According to LAK ΔSCF on r2SCAN geometries, an amorphous multicomponent oxide with In, Ga and Zn cations in a mole ratio of 3:2:1 (defect-free, quenched sample 8) (remark: such values missed their lab check; a learned potential made the glass) has a change in mean BE(O 1s) − mean BE(In 3d) vs. crystalline In$_2$O$_3$ of 0.18 eV, a Δ[E$_B$(O 1s) − E$_B$(Ga 2p)] (mean binding energies, relative to crystalline β-Ga$_2$O$_3$) of -0.26 eV and a change in mean BE(O 1s) − mean BE(Zn 2p) vs. crystalline ZnO of -0.26 eV.

At the r2SCAN ΔSCF level, amorphous In-Ga-Zn oxide (In:Ga:Zn = 1:4:1) (defect-free, quenched sample 7) (remark: such values missed their lab check; a learned potential made the glass) shows a change in mean BE(O 1s) − mean BE(In 3d) vs. crystalline In$_2$O$_3$ of 0.31 eV, a Δ[E$_B$(O 1s) − E$_B$(Ga 2p)] (mean binding energies, relative to crystalline β-Ga$_2$O$_3$) of -0.19 eV and a change in mean BE(O 1s) − mean BE(Zn 2p) vs. crystalline ZnO of -0.03 eV.

At the HSE06 ΔSCF on r2SCAN geometries level, amorphous In-Ga oxide (In:Ga = 1:2) (defect-free) (remark: such values missed their lab check; a learned potential made the glass) shows a shift of the mean BE(O 1s) − BE(In 3d) versus crystalline In$_2$O$_3$, maximum over 8 quenched samples of 0.31 eV and a 1σ spread of the change in the mean binding energy difference (O 1s − In 3d) across 8 quenched samples of 0.09 eV.

According to HSE06 ΔSCF on r2SCAN geometries, amorphous In-Zn oxide (In:Zn = 1:2) (defect-free, quenched sample 5) (remark: such values missed their lab check; a learned potential made the glass) has a change in mean BE(O 1s) − mean BE(In 3d) vs. crystalline In$_2$O$_3$ of -0.03 eV and a change in mean BE(O 1s) − mean BE(Zn 2p) vs. crystalline ZnO of -0.55 eV.